| Crystal | Space group | System | Functional | Remark | Result | observed |
|---|---|---|---|---|---|---|
| zinc-blende AlAs | F-43m | - | GGA-PBEsol | - | shear modulus (Hill average) 39.37 GPa; Young's modulus (Hill average) 99.97 GPa; elastic constant C11 107.7 GPa; elastic constant C12 54.55 GPa; elastic constant C44 51.25 GPa; highest zone-centre vibration of the computed cell 382.4 cm⁻¹ | shear modulus = 44 GPa, Young's modulus = 116 GPa, C11 = 120.2 GPa, C12 = 57.5 GPa (zincblende), C44 = 57.2 GPa (zinc blende, 300 K) |
| TiMo3Al2C2 | #156 | - | SevenNet-l3i5 (machine-learned potential) | - | bulk modulus 160 GPa | - |
| WMoSi4 | #65 | - | LDA | - | volume 13 Å³/atom | - |
| Lu | #194 | - | PET-MAD-S 1.6 (machine-learned potential) | - | elastic constant C44 20.13 GPa; Poisson's ratio (Hill average) 0.294; longitudinal speed of sound in a polycrystal 2.584 km/s; transverse speed of sound in a polycrystal 1.395 km/s; elastic Debye temperature 152.5 K | C44 = 26.79 GPa (hcp, single crystal, 300 K), Poisson's ratio = 0.261 (298 K), longitudinal speed of sound = 2.765 km/s (293 K), transverse speed of sound = 1.574 km/s (293 K), Debye temperature = 165 K |
| Ir2CuAl | #123 | - | GGA-PBEsol | - | bulk modulus 259 GPa | - |
| W2RhAl5 | #123 | - | r²SCAN | - | bulk modulus 177 GPa | - |
| BeTe | #216 | uniaxial strain ∥ [111]: +0.5% | PBE+D3(BJ) | - | computed smallest direct gap 3.785 eV | unstrained BeTe (F-43m): smallest direct gap = 4.1 eV (298 K) |
| B2 RuGa | - | at a pressure of 6 GPa | GGA-PBE | - | density of states within about 0.2 eV of the Fermi level 0.854 states/eV per atom; mean Fermi velocity 4.940 10⁵ m/s; Drude plasma energy (mean over directions) 7.661 eV; resistivity times mean free path, ρλ (mean over directions) 5.651 10⁻¹⁶ Ω m² | - |
| rock-salt HfC | - | uniaxial strain ∥ [001]: +3% | GGA-PBE | - | volume 13 Å³/atom | - |
| Ti2TaRu3 | #123 | - | r²SCAN | without LO-TO splitting | highest zone-center phonon 313 cm-1 | - |
| ZrAl | P4/mmm | - | PET-OMAD-S (machine-learned potential) | - | elastic Debye temperature 397.6 K | - |
| LaCuSi | #194 | - | r²SCAN | doubtful | density of states within about 0.2 eV of the Fermi level 0.317 states/eV per atom | - |